Computed values

[optB88-vdW//rev-vdW-DF2] SiH₂I adsorbate on a tetragonal WSi₂(112) slab with Si termination and a pre-existing W adlayer of 18.5 atoms nm⁻², lateral cell area: 1.24 nm² (remark: the same calculation in rev-vdW-DF2 missed its lab check on clean surfaces; an adsorbed state may be short-lived; the layer is metastable): formation energy relative to SiH₄(g), HI(g) and H₂(g) = -3.87 eV
[DFT (r2SCAN)] O₂_i molecule in a-In-Ga-Zn-O at an In:Ga:Zn atomic ratio of 5:1:6, adjacent to a void, where the 0 charge state is a spin-triplet O₂ molecule with one O coordinated to no cation and the other to Zn at 2.32 Å, Fermi energy at the conduction band edge, with respect to gaseous O₂ (remark: a learned potential made the glass; not checked against measurements, and a related check on crystals missed; without dispersion; one site in one model): formation energy at charge -1 = 0.38 eV
[r2SCAN+rVV10//rev-vdW-DF2] RhCl₂ adsorbed on Rh(211) with an P precoverage of 3.7 nm⁻², lateral cell area: 1.07 nm² (remark: the same calculation in rev-vdW-DF2 missed its lab check on clean surfaces; the slab's lower magnetic state isn't used): formation energy, ΔE_form, using solid Rh, HCl gas and H₂ gas as references = -1.95 eV, adsorption energy difference from the bare surface (positive if weaker) = 0.86 eV
[DFT (r2SCAN)] H interstitial near the a-SiO₂/β-Ga₂O₃(010) interface, 3.4 Å into the amorphous SiO2 from interface 1, bonded to 1 O at charge +1, bonded to 1 Si at charge -1, Fermi level at the VBM of β-Ga2O3, against H2 molecules (remark: one site in one model; its depth differs with its charge; not checked against measurements): formation energy of the defect with charge q = +1 = -2.62 eV, formation energy of the defect with charge q = -1 = 3.95 eV
[r2SCAN+rVV10//rev-vdW-DF2] CN on Al-terminated D0₂₃-ZrAl₃(110) (remark: the same calculation in rev-vdW-DF2 missed its lab check): formation energy relative to CH₄(g), NH₃(g) and H₂(g) = 2.24 eV
[DFT (r2SCAN)] near-interfacial H_i defect in an a-Al₂O₃/a-Si₃N₄ stack, 3.8 Å from interface 2 in a-Si₃N₄, bonded to 1 N for q = +1 and to 1 Si for q = -1, E_F at the VBM of a-Si₃N₄, relative to H₂ molecules (remark: one site in one model; its rebonding leaves an atom further out short of a bond; the H stays a proton, with its electrons on the stack's own atoms; not checked against measurements): formation energy of the defect with charge q = 0 = 1.06 eV
[r2SCAN+rVV10//rev-vdW-DF2] NiCl adsorbed on Ni-terminated δ-Ni₂Si(100) (axes b < a < c) precovered with 7.6 CH₃ per nm², lateral cell area: 1.05 nm² (remark: the same calculation in rev-vdW-DF2 missed its lab check on clean surfaces; the surface itself rearranges; the layer rearranges into a higher form than its reference, and a lower one may exist; the search may have missed a lower arrangement of the layer): formation energy, ΔE_form, using solid Ni, HCl gas and H₂ gas as references = -0.20 eV, adsorption energy difference from the bare surface (positive if weaker) = 1.25 eV
[optB88-vdW//rev-vdW-DF2] NH2NH adsorbed on Ru(0001) precovered with 1.3 chd per nm², 1.59 nm² cell, chd: 1,3-cyclohexadiene (remark: the same calculation in rev-vdW-DF2 missed its lab check on clean surfaces; the search may have missed a lower arrangement of the layer): formation energy with NH₃(g) and H₂(g) as reference states = 0.32 eV